Simulation summary

HSE06+D3(BJ) run on InGa3Te3Se (P3m1), Bi_Se, sublattice concentration 1/4 (remark: doubtful) finished: net μ_spin per cell = 0.500 μB, highest spin moment of any atom = 0.163 μB